Computed values

Within r²SCAN, the neutral Ga_P defect (next to 4 Ga) in InGa2P3 (space group P6_3mc) (36-atom simulation cell, with respect to the elemental phases) is found to have an E_form of 2.6 eV.
Within GGA-PBEsol, a neutral O interstitial in MoO3 (space group Pnna) (32-atom cell, Mo-rich) is found to have an E_form of 4.0 eV.